Computed values

Within r2SCAN, Sc2CuAl3 [P63/mmc] is found to have a bulk modulus of 100 GPa.